First-principles data

formula	system	method	remark	quadrupole coupling eQVzz/h of ⁶⁹Ga [MHz]	net spin on the atom (in its Voronoi cell) [electrons]
GaN	Ga vacancy adjacent to the F interstitial, charge +1, spin 3/2, about C3v symmetry, nucleus: Ga with 4 N at 1.94 to 1.96 Å, 4.71 Å from the atom with the most spin, mean of 6 alike	PBEsol on HSE06 geometries	a state with opposed spins is lower; the ground state is unsure	1.98	0.004